DFT results

K4PtGeF12 (space group P-3m1), neutral F interstitial, 36-atom cell | DFT-PBEsol | maximum host-atom displacement Δr_max 1.252 angstrom
CoHfNiSi2(100) surface (space group I-4m2), 3.7 Å thick film | DFT-PBEsol | work function Φ 4.44 eV
rutile SnO2 (space group P42/mnm), neutral F interstitial, 24-atom cell | DFT-PBE | net spin magnetisation per cell 1 μ_B | max. atomic spin moment ms 0.334 μ_B
BaK5Sb3Sr (space group I-4m2) | HSE06@PBE | theoretical electronic band gap 1.13 eV
Li3Se3Tl (space group Pm-3m) | DFT-PBEsol | E_form -0.70 eV per atom
Se4SnV (space group P2/m), two-dimensional crystal, 2-layer slab | rev-vdW-DF2 | work function Φ 5.64 eV
CdMgSe2(11-20) surface (space group R3m), 10.8 Å thick film | DFT-r2SCAN | electron affinity (EA) 3.84 eV
Bi2SeTe2 (space group R3m), two-dimensional crystal, 1L | PBE+D3(BJ) | cleaving energy 0.46 J/m2
NbPO5 (space group P4/nmm) | SCAN | theoretical widest gap in the density of states around EF 3.809 eV | theoretical gap between the highest occupied and lowest unoccupied levels 3.809 eV
S3Sb4Te3 (space group C2/m), two-dimensional crystal, 2-layer slab | r²SCAN+D3(BJ) | ionization potential (IP) 5.05 eV
Al2CuRu (space group Cmme) | DFT-PBE | a-axis lattice constant 5.107 angstrom | b 8.215 angstrom | lattice constant c 5.162 angstrom | D_calc 6.704 g/cm^3 | average nearest-neighbor distance 2.560 angstrom | closest atom–atom distance 2.553 angstrom
alpha-MoSi2(001) surface (space group I4/mmm), 3.9 Å thick film | SevenNet-0 (machine-learned potential) | γ_surf 1.57 J/m2